Calculations on MoTl2F6 (P-3m1, no. 164) with r2SCAN with spin–orbit coupling yield an orbital magnetic moment of molybdenum with spins along c of -0.062 μ_B and an orbital magnetic moment of molybdenum with spins along the a axis of -0.143 μ_B.

Calculations on Zn2NiMn (I4/mmm, no. 139) with r2SCAN with spin–orbit coupling yield an orbital magnetic moment of manganese with spins along c of 0.015 μ_B, an orbital magnetic moment of nickel with spins along c of 0.018 μ_B and an orbital magnetic moment of manganese with spins along the a axis of 0.011 μ_B.

Calculations on NiFeAs4 (P2/m, no. 10) with r2SCAN with spin–orbit coupling yield an orbital moment of Fe with magnetisation in the [0.18 0 1] direction of 0.024 μ_B and a μ_orb of Fe (spins ∥ b) of 0.017 μ_B.

With r2SCAN with spin–orbit coupling, we obtain for AlFeNi2 (I4/mmm, no. 139) an orbital magnetic moment of iron with spins along c of 0.043 μ_B, an orbital magnetic moment of aluminum with spins along c of -0.003 μ_B, an orbital magnetic moment of iron with spins along the a axis of 0.046 μ_B and an orbital magnetic moment of aluminum with spins along the a axis of -0.001 μ_B.